Computed values

When PtSiCSn [R3m] (at 16 GPa) is calculated with r2SCAN+rVV10 (remark: without LO-TO splitting), the ω<sub>max</sub>(Γ) is 849 cm-1.
When Al2AsSb [R3m] (-0.75% biaxial strain in the (0001) plane) is calculated with DFT (LDA) (remark: without LO-TO splitting), the ω<sub>max</sub>(Γ) is 364 cm-1.
We ran optB88-vdW on tetragonal TiAg [P4/nmm] (same cell size and shape as TiCu) and found that its calculated bandgap is 0.00 eV.
When PdZnAl4 [I422] (+1.2% biaxial strain in the (100) plane) is calculated with DFT-PBE, the atomic volume is 16.4 A^3/atom.
When Sr2Hg2CTe [P-6] is calculated with PBE+D4, the atomic volume is 26.7 A^3/atom.
When rhombohedral LaBiFe<sub>2</sub>O<sub>6</sub> [R3] (+1.6% biaxial strain parallel to (0001), zero out-of-plane strain) is calculated with PET-OMat-S (machine-learned potential), the energy difference ΔE with respect to the unstrained lattice is 7.025 meV per atom and the average in-plane stress (tensile positive) is 5.369 GPa.
When trigonal WMo<sub>3</sub>N<sub>4</sub> [P-3m1] (+4.5% biaxial strain parallel to (0001)) is calculated with PET-OMat-S (machine-learned potential), the energy difference ΔE with respect to the unstrained lattice is 79.04 meV per atom and the average in-plane stress (tensile positive) is 25.12 GPa.
When NaMnTlO3 [Fddd] is calculated with PBE+U, the E<sub>form</sub> is -1.58 eV/atom.